Ta4Rh [I4/m] by r²SCAN → DOS within ~0.2 eV of EF 0.651 states/eV per atom
Pd6NiBi [P4/mmm], +2% uniaxial strain along [001], other dimensions held by PBEsol → DOS within ~0.2 eV of EF 1.462 states/eV per atom, spin polarization around the Fermi energy -43.70 %, largest on-site spin moment 0.749 Bohr magnetons, volumetric magnetocrystalline anisotropy Kmc (positive for easy axis, negative for easy plane) -0.579 MJ/m³, orbital magnetic moment μL of the most magnetic species 0.100 Bohr magnetons, energy difference ΔE with respect to the unstrained lattice 3.571 meV/atom
Pt2Mo3W3 [P-4m2, tetragonal] by r²SCAN → DOS within ~0.2 eV of EF 0.752 states/eV per atom
CdNb8 [I4/mmm, tetragonal] by PBEsol → DOS within ~0.2 eV of EF 0.984 states/eV per atom, polycrystalline shear modulus in the Voigt-Reuss-Hill approximation 40.37 GPa, Hill Young's modulus EH 112.3 GPa, elastic constant C11 210.2 GPa, elastic constant C12 169.7 GPa, elastic constant C13 132.6 GPa
TaMnGa [I4mm] by HSE06 → DOS within ~0.2 eV of EF 0.465 states/eV per atom, spin polarization around the Fermi energy -8.89 %, largest on-site spin moment 3.091 Bohr magnetons
MnCo2Zn3 [Cmmm] by PBEsol → DOS within ~0.2 eV of EF 0.860 states/eV per atom, spin polarization around the Fermi energy -56.92 %, largest on-site spin moment 3.010 Bohr magnetons
In2Ni3As [R-3m], on the lattice of Mg2Ni3As by vdW-DF2 → DOS within ~0.2 eV of EF 0.606 states/eV per atom
TaHf5GeC3 [P3m1, trigonal] by r²SCAN-L → DOS within ~0.2 eV of EF 0.471 states/eV per atom
Al6MoNb [P4/mmm, tetragonal], under uniaxial strain of -3% in the [001] direction by HSE06 → DOS within ~0.2 eV of EF 0.312 states/eV per atom, energy difference ΔE with respect to the unstrained lattice 12.54 meV/atom, σ (uniaxial, tension positive) -8.462 GPa
CoMo2 [I4/mcm, tetragonal] by PBEsol → DOS within ~0.2 eV of EF 1.075 states/eV per atom
Ru2CuAl6 [Immm] by r²SCAN+rVV10 → DOS within ~0.2 eV of EF 0.468 states/eV per atom
MgAu3 [I4/mmm, tetragonal], under uniaxial strain of +2% in the [001] direction by AM05 → DOS within ~0.2 eV of EF 0.304 states/eV per atom, average vF 11.14 10⁵ m/s
Al4Rh2Mn [R-3m, rhombohedral], fixed MnCo2Al4 cell by LDA → DOS within ~0.2 eV of EF 0.397 states/eV per atom, spin polarization around the Fermi energy -21.69 %, largest on-site spin moment 2.494 Bohr magnetons
Sn2SiPTe2 [P-4m2, tetragonal] by rVV10 → DOS within ~0.2 eV of EF 0.553 states/eV per atom
Sc6C2N [C2/m, monoclinic] by r²SCAN → DOS within ~0.2 eV of EF 0.464 states/eV per atom
Ni3Ir4V [I4/mmm, tetragonal] by r²SCAN → DOS within ~0.2 eV of EF 1.036 states/eV per atom, polycrystalline shear modulus in the Voigt-Reuss-Hill approximation 144.6 GPa, Hill Young's modulus EH 373.6 GPa, elastic constant C11 470.4 GPa, elastic constant C12 214.7 GPa, elastic constant C13 236.5 GPa